MgCdO2 in R3m by EV93 -> electron band mass 0.26 m_e
Mg2SnSe4 in I-42m by PBEsol -> electron band mass 0.22 m_e
AgPO3 in C2/m by mBJ -> electron band mass 0.54 m_e
MgIn2GeN4 in I-42m by HSE06 -> electron band mass 0.17 m_e
YBS3 in C2/m by TASK -> electron band mass 0.89 m_e
Ge2LaNbO6 in R3 by vdW-DF2 (remark: doubtful: it relaxed to a cell whose proportions differ from the given one's by over 8%) -> electron band mass 1.96 m_e
Mg3Zn3HfO8 in C2/m by HSE06 -> electron band mass 0.30 m_e
LiSnNO in R3m by SCAN+rVV10 -> electron band mass 0.19 m_e
In4AlSb5 in R3m by HISS -> electron band mass 0.05 m_e
Cd4S3Te in P3m1 by HLE16 -> electron band mass 0.22 m_e
Ba2ZrSnO6 in P4/mmm by r2SCAN -> electron band mass 0.33 m_e
LiTaOsSi in F-43m by SCAN -> electron band mass 0.32 m_e
KAuO2 in C2/m by r2SCAN -> electron band mass 0.90 m_e
CaBeSi2N4 in I-4 by r2SCAN -> electron band mass 0.78 m_e
Cd2HgMgSe4 in Pmm2 by MS-B86bl -> electron band mass 0.09 m_e
Y3AlAs4 in R3m by PBEsol -> electron band mass 0.15 m_e
SrPbWO6 in P312 by TASK -> electron band mass 0.63 m_e
Al2In2AsSb3 in C2 by r2SCAN -> electron band mass 0.07 m_e
MgInAlO4 in R3m by mBJ -> electron band mass 0.42 m_e
Ca2ZnSSe2 in Cmc21 by r2SCAN (remark: doubtful) -> electron band mass 0.87 m_e
MgHgS2 in Pmc21 by AK13 -> electron band mass 0.39 m_e
SrSnPbTe3 in Imm2 by PBEsol -> electron band mass 0.13 m_e
Ge4SSe2Te in C2/m by HSE06 (remark: doubtful) -> electron band mass 0.11 m_e
KNaSn2Br6 in R3 by r2SCAN -> electron band mass 1.07 m_e